DFT results

Pd5NiMn4 (No. 12) by r2SCAN meta-GGA → plasma frequency 2.99 eV, root-mean-square Fermi velocity 3.65 ×10⁵ m/s, ρλ 23.1 ×10⁻¹⁶ Ω m², smallest principal plasma frequency 2.45 eV, largest principal plasma frequency 3.28 eV, best-axis ρλ 19.1 ×10⁻¹⁶ Ω m²
GaAgY (No. 187) by r2SCAN meta-GGA → plasma frequency 3.52 eV, root-mean-square Fermi velocity 5.57 ×10⁵ m/s, ρλ 23.6 ×10⁻¹⁶ Ω m², smallest principal plasma frequency 3.33 eV, largest principal plasma frequency 3.87 eV, best-axis ρλ 16.9 ×10⁻¹⁶ Ω m²
ZnPt3Ba4 (No. 25) by r2SCAN meta-GGA → plasma frequency 2.78 eV, root-mean-square Fermi velocity 4.28 ×10⁵ m/s, ρλ 30.3 ×10⁻¹⁶ Ω m², smallest principal plasma frequency 2.06 eV, largest principal plasma frequency 3.46 eV, best-axis ρλ 22.1 ×10⁻¹⁶ Ω m²
LaTiAs2 (R-3m) by r2SCAN meta-GGA → plasma frequency 2.43 eV, root-mean-square Fermi velocity 3.46 ×10⁵ m/s, ρλ 30.3 ×10⁻¹⁶ Ω m², smallest principal plasma frequency 2.38 eV, largest principal plasma frequency 2.46 eV, best-axis ρλ 29.3 ×10⁻¹⁶ Ω m²
RhPdMnS4 (No. 74) by r2SCAN meta-GGA → plasma frequency 2.54 eV, root-mean-square Fermi velocity 2.85 ×10⁵ m/s, ρλ 24.7 ×10⁻¹⁶ Ω m², smallest principal plasma frequency 2.28 eV, largest principal plasma frequency 2.90 eV, best-axis ρλ 19.6 ×10⁻¹⁶ Ω m²
Pd3Sr3Si (No. 12) by r2SCAN meta-GGA → plasma frequency 2.25 eV, root-mean-square Fermi velocity 3.57 ×10⁵ m/s, ρλ 37.6 ×10⁻¹⁶ Ω m², smallest principal plasma frequency 1.74 eV, largest principal plasma frequency 2.54 eV, best-axis ρλ 29.7 ×10⁻¹⁶ Ω m²
Be2Mn (No. 194) by r2SCAN meta-GGA → plasma frequency 1.71 eV, root-mean-square Fermi velocity 2.33 ×10⁵ m/s, ρλ 43.4 ×10⁻¹⁶ Ω m², smallest principal plasma frequency 1.51 eV, largest principal plasma frequency 1.80 eV, best-axis ρλ 41.5 ×10⁻¹⁶ Ω m²
Au4Cu15Pt (No. 123) by r2SCAN meta-GGA → plasma frequency 6.37 eV, root-mean-square Fermi velocity 9.32 ×10⁵ m/s, ρλ 11.9 ×10⁻¹⁶ Ω m², smallest principal plasma frequency 6.09 eV, largest principal plasma frequency 6.51 eV, best-axis ρλ 11.4 ×10⁻¹⁶ Ω m²
Ir3HfMg2 (No. 65) by r2SCAN meta-GGA → plasma frequency 5.52 eV, root-mean-square Fermi velocity 8.43 ×10⁵ m/s, ρλ 14.2 ×10⁻¹⁶ Ω m², smallest principal plasma frequency 5.45 eV, largest principal plasma frequency 5.61 eV, best-axis ρλ 13.8 ×10⁻¹⁶ Ω m²
Sn2La3 (No. 127) by r2SCAN meta-GGA → plasma frequency 1.27 eV, root-mean-square Fermi velocity 2.21 ×10⁵ m/s, ρλ 77.0 ×10⁻¹⁶ Ω m², smallest principal plasma frequency 1.15 eV, largest principal plasma frequency 1.32 eV, best-axis ρλ 74.6 ×10⁻¹⁶ Ω m²
AgPdSrGe2 (No. 119) by r2SCAN meta-GGA → plasma frequency 5.33 eV, root-mean-square Fermi velocity 7.13 ×10⁵ m/s, ρλ 13.2 ×10⁻¹⁶ Ω m², smallest principal plasma frequency 4.80 eV, largest principal plasma frequency 6.25 eV, best-axis ρλ 10.5 ×10⁻¹⁶ Ω m²
IrRh3 (No. 65) by r2SCAN meta-GGA → plasma frequency 9.35 eV, root-mean-square Fermi velocity 6.31 ×10⁵ m/s, ρλ 3.72 ×10⁻¹⁶ Ω m², smallest principal plasma frequency 9.21 eV, largest principal plasma frequency 9.61 eV, best-axis ρλ 3.51 ×10⁻¹⁶ Ω m²
Sn6Ca10F (No. 121) by r2SCAN meta-GGA → plasma frequency 1.11 eV, root-mean-square Fermi velocity 1.33 ×10⁵ m/s, ρλ 60.0 ×10⁻¹⁶ Ω m², smallest principal plasma frequency 0.98 eV, largest principal plasma frequency 1.33 eV, best-axis ρλ 44.3 ×10⁻¹⁶ Ω m²
CuNi3 (No. 166) by r2SCAN meta-GGA → plasma frequency 6.77 eV, root-mean-square Fermi velocity 4.32 ×10⁵ m/s, ρλ 6.11 ×10⁻¹⁶ Ω m², smallest principal plasma frequency 6.26 eV, largest principal plasma frequency 7.01 eV, best-axis ρλ 5.60 ×10⁻¹⁶ Ω m²
Sc6Si2SbSe3 (C2/m) by r2SCAN meta-GGA → plasma frequency 3.06 eV, root-mean-square Fermi velocity 5.94 ×10⁵ m/s, ρλ 32.1 ×10⁻¹⁶ Ω m², smallest principal plasma frequency 2.71 eV, largest principal plasma frequency 3.37 eV, best-axis ρλ 27.3 ×10⁻¹⁶ Ω m²
Ag4Mg2Ba3 (No. 12) by r2SCAN meta-GGA → plasma frequency 3.27 eV, root-mean-square Fermi velocity 4.14 ×10⁵ m/s, ρλ 20.9 ×10⁻¹⁶ Ω m², smallest principal plasma frequency 2.59 eV, largest principal plasma frequency 3.75 eV, best-axis ρλ 17.3 ×10⁻¹⁶ Ω m²
HfPd6In5 (Cmmm) by r2SCAN meta-GGA → plasma frequency 4.36 eV, root-mean-square Fermi velocity 6.23 ×10⁵ m/s, ρλ 17.7 ×10⁻¹⁶ Ω m², smallest principal plasma frequency 3.37 eV, largest principal plasma frequency 5.26 eV, best-axis ρλ 12.9 ×10⁻¹⁶ Ω m²
ReN2 (P21/c) by r2SCAN meta-GGA → plasma frequency 0.62 eV, root-mean-square Fermi velocity 1.99 ×10⁵ m/s, ρλ 263 ×10⁻¹⁶ Ω m², smallest principal plasma frequency 0.56 eV, largest principal plasma frequency 0.67 eV, best-axis ρλ 236 ×10⁻¹⁶ Ω m²
Zn3Ag4Sc2 (No. 69) by r2SCAN meta-GGA → plasma frequency 4.65 eV, root-mean-square Fermi velocity 5.13 ×10⁵ m/s, ρλ 12.8 ×10⁻¹⁶ Ω m², smallest principal plasma frequency 4.36 eV, largest principal plasma frequency 4.97 eV, best-axis ρλ 11.4 ×10⁻¹⁶ Ω m²
Ag5Ca6 (No. 71) by r2SCAN meta-GGA → plasma frequency 3.99 eV, root-mean-square Fermi velocity 4.60 ×10⁵ m/s, ρλ 16.0 ×10⁻¹⁶ Ω m², smallest principal plasma frequency 3.54 eV, largest principal plasma frequency 4.60 eV, best-axis ρλ 13.5 ×10⁻¹⁶ Ω m²
Ir3PdAl4 (P4/mmm) by r2SCAN meta-GGA → plasma frequency 4.27 eV, root-mean-square Fermi velocity 6.06 ×10⁵ m/s, ρλ 18.1 ×10⁻¹⁶ Ω m², smallest principal plasma frequency 3.86 eV, largest principal plasma frequency 4.46 eV, best-axis ρλ 16.6 ×10⁻¹⁶ Ω m²
Al2Zn (No. 62) by r2SCAN meta-GGA → plasma frequency 10.64 eV, root-mean-square Fermi velocity 13.9 ×10⁵ m/s, ρλ 6.44 ×10⁻¹⁶ Ω m², smallest principal plasma frequency 10.24 eV, largest principal plasma frequency 11.21 eV, best-axis ρλ 5.81 ×10⁻¹⁶ Ω m²
CuRh2La2Ge3 (No. 38) by r2SCAN meta-GGA → plasma frequency 3.26 eV, root-mean-square Fermi velocity 3.63 ×10⁵ m/s, ρλ 20.4 ×10⁻¹⁶ Ω m², smallest principal plasma frequency 2.48 eV, largest principal plasma frequency 4.08 eV, best-axis ρλ 16.4 ×10⁻¹⁶ Ω m²
ScLaCa2S4 (No. 10) by r2SCAN meta-GGA → plasma frequency 3.83 eV, root-mean-square Fermi velocity 5.37 ×10⁵ m/s, ρλ 18.9 ×10⁻¹⁶ Ω m², smallest principal plasma frequency 3.19 eV, largest principal plasma frequency 4.19 eV, best-axis ρλ 16.2 ×10⁻¹⁶ Ω m²